YAuTe2 [P-421m] was studied in r²SCAN+rVV10, where its volume equals 28.4 Å³/atom.
Within r2SCAN, BeScAlO₄ [Pnma] is found to have a hole self-trapping energy of 0.63 eV and a depth of the self-trapped hole's level of 2.29 eV.
Within r2SCAN, the (0001) surface of BaTh₂Cu₆ [P6/mmm] is found to have a work function of 1.87 eV.
Within HSE06, Ca₃Ga₂N₄ [C2/c] is found to have a calculated least direct gap of 3.18 eV.